Crystal & Case & Method & Effective coordination number of Ca & Average first-shell bond length of Ca [Å] & Effective coordination number of Hf & Average first-shell bond length of Hf [Å] & Effective coordination number of O & Average first-shell bond length of O [Å] \\
\hline
HfO2 in the tetragonal P42/nmc structure with Ca replacing 3.12% of the cations, charge-balanced by vacancies on 1.56% of the O sites & polar-phase (001) in-plane lattice, ε∥ = 0%, this phase in its lowest-energy epitaxial orientation, single quasirandom Hf31CaO63 supercell & r²SCAN+rVV10 & 6.5 & 2.326 & 6.4 & 2.127 & 3.2 & 2.130 \\